| formula | system | theory | remark | result |
|---|---|---|---|---|
| thermal rhodium ALD on Rh(111) with CpRh(η4-butadiene) pulsed first and (CH3)2NNH2 second | doses: 10 Pa for 2 s then 100 Pa for 10 s, with 5 s purges | a mean-field microkinetic model on optB88-vdW//rev-vdW-DF2 (worse than guessing on published processes) | this model missed its lab check; the precursor already loosens a ligand as it lands; the model has no sink for the precursor's carbon, so any that stays limits growth; self-limited growth, with solid C favoured | net growth per cycle (GPC) of Rh at 400 °C 1.0 atoms/nm² |
| thermally driven atomic layer deposition of RhSi on RhSi(011) (MnP prototype, b < a < c, Si termination) with the [Rh(η5-C5H5)(CO)2] half-cycle followed by the SiH3Cl half-cycle | doses: 10 Pa for 2 s then 100 Pa for 10 s, with 5 s purges | a mean-field microkinetic model on r²SCAN+rVV10//rev-vdW-DF2 (worse than guessing on published processes) | this model missed its lab check; the model has no sink for the precursor's carbon, so any that stays limits growth; some by-products' volatility is assumed; no growth of RhSi, with solid SiC favoured; that may be false, as this functional puts deposition too far uphill; not yet steady | net growth per cycle (GPC) of Rh at 100 °C 0.00 atoms/nm²; net growth per cycle (GPC) of Si at 100 °C 0.00 atoms/nm² |